Simulation summary

With r2SCAN-L, we obtain for W7Ag [Cmmm, No. 65] a density of states within about 0.2 eV of the Fermi energy of 0.484 states/eV per atom.
With r2SCAN+rVV10, we obtain for the (001) surface of Sn3Se4 [C2/m] (18.6 Å film) a density of states within about 0.2 eV of the Fermi energy of 0.362 states/eV per atom.